Calculated properties

(101) surface of α-cristobalite SiO2 with 4.9 Q³ silanols per nm², reaction O-GaMe2* + glycol → O-GaMe(OCH2CH2OH)* + CH4 (co-reactant's ligand exchange; following O-H* + GaMe3 → O-GaMe2* + CH4; the grafted Ga is bonded to one O and one OH of the surface), lateral cell size 1.63 nm² by transition-state theory on RPBE//r2SCAN+rVV10 (remark: r2SCAN+rVV10 missed its lab check on barriers) -> log10 of the rate constant of crossing the barrier in s⁻¹ (from the adsorbed state, 100 °C) -4.0, log10 of the rate constant of crossing the barrier in s⁻¹ (from the adsorbed state, 200 °C) -0.6, log10 of the rate constant of crossing the barrier in s⁻¹ (from the adsorbed state, 300 °C) 1.6, log10 of the rate constant of crossing the barrier in s⁻¹ (from the adsorbed state, 400 °C) 3.2